Simulation summary

Task: estimate the HSE06 hybrid DFT result for Mo_{Hf} in m-HfO₂ (defect charge of +2).
Answer: separation between molybdenum and its 4th closest neighboring oxygen atom 1.99 Å, Mo–O stretching force constant for the 4th nearest O atom 5.6 eV/Å², separation between molybdenum and its 5th closest neighboring oxygen atom 2.01 Å, Mo–O stretching force constant for the 5th nearest O atom 4.4 eV/Å², separation between molybdenum and its 6th closest neighboring oxygen atom 2.18 Å and Mo–O stretching force constant for the 6th nearest O atom 0.0 eV/Å²